Calculated properties

[r2SCAN+U] monoclinic IrNi2O5 (space group P2_1/c): E_f = -0.99 eV atom⁻¹
[r2SCAN] tetragonal W4Ge3 (space group P4/mmm): E_f = 0.10 eV atom⁻¹
[r2SCAN+rVV10] trigonal SnHf2O6 (space group P-3m1): E_f = -2.96 eV atom⁻¹
[PBEsol] CaLaNiN2 (space group I4mm): E_f = -0.94 eV atom⁻¹
[r2SCAN] trigonal Bi3Ag5Sr (space group P3): E_f = -0.20 eV atom⁻¹
[r2SCAN+rVV10] monoclinic GaAu3ZnSe4 (space group Pm): E_f = -0.33 eV atom⁻¹
[r2SCAN] Zn2Ti3O8 (space group P63mc): E_f = -2.78 eV atom⁻¹
[r2SCAN] rhombohedral Cs4CNBr3 (space group R3m): E_f = -1.47 eV atom⁻¹
[r2SCAN] SrPdSc2O6 (space group P21/c): E_f = -2.71 eV atom⁻¹
[r2SCAN] rhombohedral CoMn4 (space group R-3m): E_f = -0.07 eV atom⁻¹
[r2SCAN+U] Cu2NiWO5 (space group P21/m): E_f = -1.33 eV atom⁻¹
[r2SCAN] orthorhombic Ru4B (space group Pbcm): E_f = 0.00 eV atom⁻¹
[r2SCAN+U+rVV10] triclinic MgSbO5P (space group P-1): E_f = -2.44 eV atom⁻¹
[r2SCAN] trigonal In2Sc2N3 (space group P-3m1), NM calculation: E_f = -1.18 eV atom⁻¹
[r2SCAN+U] orthorhombic MnCuTeO4F2 (space group Pna2_1): E_f = -1.61 eV atom⁻¹
[r2SCAN] tetragonal WTiInN2 (space group P4/nmm): E_f = -0.71 eV atom⁻¹